DFT results

When tetragonal Ga2GeTe (I-42d) is calculated with a fit to the RPA's screening (on r2SCAN's bands), the screening parameter is 1.16 Å⁻¹.

When rhombohedral trithorium tetranitride (R-3m) is calculated with a fit to the RPA's screening (on r2SCAN's bands), the screening parameter is 1.42 Å⁻¹.

We ran a fit to the RPA's screening (on r2SCAN's bands) on Sc2(CN2)3 (R-3c) and found that its screening parameter is 1.29 Å⁻¹.

We ran a fit to the RPA's screening (on r2SCAN's bands) on orthorhombic MgSiAsP (I2_12_12_1) and found that its screening parameter is 1.18 Å⁻¹.

When monoclinic HgZn2S3 (Cc) is calculated with a fit to the RPA's screening (on r2SCAN's bands), the screening parameter is 1.26 Å⁻¹.

When cubic MgZn7Te8 (F-43m) is calculated with a fit to the RPA's screening (on r2SCAN's bands), the screening parameter is 1.16 Å⁻¹.

We ran a fit to the RPA's screening (on r2SCAN's bands) on triclinic Ga3AlO6 (P-1) and found that its screening parameter is 1.45 Å⁻¹.

When trigonal AlSiSe3 (P-31m) is calculated with a fit to the RPA's screening (on r2SCAN's bands), the screening parameter is 1.22 Å⁻¹.

We ran a fit to the RPA's screening (on r2SCAN's bands) on Cu2CdSiS4 (Pmn21) and found that its screening parameter is 1.29 Å⁻¹.

When orthorhombic Zn2GeSiN4 (Pmn2_1) is calculated with a fit to the RPA's screening (on r2SCAN's bands), the screening parameter is 1.44 Å⁻¹.

When cubic CdZn3S4 (P-43m) is calculated with a fit to the RPA's screening (on r2SCAN's bands), the screening parameter is 1.27 Å⁻¹.

We ran a fit to the RPA's screening (on r2SCAN's bands) on rhombohedral lanthanum tungsten nitride (R3c) and found that its screening parameter is 1.46 Å⁻¹.

When B1 calcium polonide is calculated with a fit to the RPA's screening (on r2SCAN's bands), the screening parameter is 1.15 Å⁻¹.

We ran a fit to the RPA's screening (on r2SCAN's bands) on K2NiF4-type Ca2SiO4 (I4/mmm) and found that its screening parameter is 1.52 Å⁻¹.

When orthorhombic Mg2ZnSeS2 (Cmc2_1) is calculated with a fit to the RPA's screening (on r2SCAN's bands), the screening parameter is 1.20 Å⁻¹.

When tetragonal Y2Hf2O5S2 (I4/mmm) is calculated with a fit to the RPA's screening (on r2SCAN's bands), the screening parameter is 1.35 Å⁻¹.

When BaSi2-type strontium digermanide is calculated with a fit to the RPA's screening (on r2SCAN's bands), the screening parameter is 1.17 Å⁻¹.

When rhombohedral diarsenic pentasulfide (R3c) is calculated with a fit to the RPA's screening (on r2SCAN's bands), the screening parameter is 1.12 Å⁻¹.

We ran a fit to the RPA's screening (on r2SCAN's bands) on monoclinic RaY2F8 (C2/m) and found that its screening parameter is 1.46 Å⁻¹.

We ran a fit to the RPA's screening (on r2SCAN's bands) on ilmenite-type magnesium metagermanate (R-3) and found that its screening parameter is 1.49 Å⁻¹.